Q: What does PBEsol+DMFT give for tetragonal Sr$_3$MnSnO$_7$ (space group I4mm, no. 107) (remark: not the ground state)?
A: The largest screened d-shell local moment in the paramagnetic phase is 2.983 μ_B and the largest instantaneous d-shell magnetic moment is 3.185 μ_B.

Q: What does PBEsol+DMFT give for the Cu$_{S}^{×}$ defect in rhombohedral CuS$_2$ (space group R-3m, no. 166) (supercell of 24 atoms)?
A: The largest screened d-shell local moment in the paramagnetic phase is 0.026 μ_B and the largest instantaneous d-shell magnetic moment is 0.441 μ_B.